According to r2SCAN with HSE06 band edges, a substitutional N impurity at the S site (N_S) in SrMg2S3 (space group P-3m1, No. 164) (crystallographic site 2d, x/a = 1/3, y/b = 2/3, z/c = 0.8) has a number of unpaired electrons (q = +3) of 2, a number of unpaired electrons (q = +2) of 1, a number of unpaired electrons (q = +1) of 0.00, a number of unpaired electrons (q = 0) of 1 and a number of unpaired electrons (q = -1) of 0.00.
According to r2SCAN+rVV10, C17H17O5P (space group P21, No. 4) has an atomic volume of 9.5 Å3/atom.
At the r²SCAN level, the (311) Ni3O4 surface (space group Fd-3m, No. 227) (O (out of 3 O) termination above Ni) shows a WF of 5.85 eV.
According to HSE, a defect pair of a substitutional Be impurity at the Ga site and a vacant Ga site (Be_Ga–Va_Ga) in monoclinic gallium sesquioxide (remark: Be_Ga–v_Ga(+1) can rearrange into a lower defect; a lower state of Be_Ga–v_Ga(+1) may be missing; Be_Ga–v_Ga can rearrange into a lower defect; v_Ga(+2) can rearrange into a lower defect; the host may rearrange around v_Ga(+2); v_Ga can rearrange into a lower defect) has a binding energy for Fermi level at the host's own trapped hole's level (positive means attraction) of 0.22 eV.
At the RPA+ on HSE06's orbitals level, S migration by the vacancy mechanism in GaP (zinc-blende, on P's site, paired with a vacancy of P, charge +2) (remark: The guest and the vacancy have formal charges of one sign, so they may repel, and be kept together only by the definition; The program warned of gap_may_close; this method missed its lab check) shows a migration energy E_m for 3D transport of 2.66 eV.
At the r2SCAN with HSE06 band edges level, H at an interstitial site (H_i) in discandium trisulfide (space group Fddd, No. 70) (at the defect's most favorable μ limit) (remark: further charges may be stable) shows a defect formation energy of the +1 charge state for E_F at the valence band edge of -0.10 eV and a defect formation energy of the -1 charge state for E_F at the valence band edge of 3.75 eV.
According to r²SCAN, the (01-15) Ba2CaC6O6N6 surface (space group R-3, No. 148) (O termination above O and N, from the bulk band edges) has an EA of 1.48 eV.
At the HSE level, the (010) strontium gallate surface (space group Ama2, No. 40) (Ga2O2 termination above O, from the bulk band edges) shows an EA of 3.48 eV.
At the HSE level, a defect pair of a substitutional O impurity at the P site and a substitutional Se impurity at the P site (O_P–Se_P) in indium monophosphide (remark: shallow levels aren't counted) shows a max. stable charge state of 2 e.
According to r2SCAN+rVV10 with HSE06 band edges, a substitutional In impurity at the Sn site (In_Sn) in Ba5SnTe6 (space group C2/m, No. 12) (at the defect's most favorable μ limit) has a formation energy ΔE_f with the Fermi level at the center of the bandgap of 0.55 eV.
According to r2SCAN+rVV10, the (100) Sr2ScAlSe5 surface (space group Cmc21, No. 36) (half a plane of Sr2ScAlSe5 termination above Sr2ScAlSe5) has an energy of occupied surface states above the valence band maximum of 0.19 eV and a mean tensile surface stress (τ_11 + τ_22)/2 of 0.1 N/m.
At the r2SCAN with HSE06 band edges level, a vacant In site (Va_In) in ScInF4 (space group C2/c, No. 15) shows a (0/−) CTL above the VBM of 1.15 eV and a (0/−) CTL below the CBM of 2.52 eV.
According to r2SCAN+rVV10, the (0001) surface of BaSrAg2P2 (space group P-3m1) (ending in half a plane of Sr over AgP) (remark: The ionisation energy lies outside the usual range, so it may be wrong) has a WF of 1.64 eV.
At the r²SCAN level, the (001) Hf2Hg surface (space group I4/mmm, No. 139) (Hg termination above Hf) shows a WF of 4.13 eV.
At the r2SCAN with HSE06 band edges level, a substitutional Mn impurity at the Sn site (Mn_Sn) in Cu2ZnSnSe3S (space group P1, No. 1) (at the defect's most favorable μ limit) (remark: further charges may be stable) shows a defect formation energy of the -1 charge state for E_F at the valence band edge of 1.71 eV and a defect formation energy of the -2 charge state for E_F at the valence band edge of 2.12 eV.
According to r2SCAN+rVV10 with HSE06 band edges, F on O's site in C13H20N2O (space group P-1) has a number of unpaired electrons (q = +1) of 0.00, a number of unpaired electrons (q = 0) of 1 and a number of unpaired electrons (q = -1) of 0.00.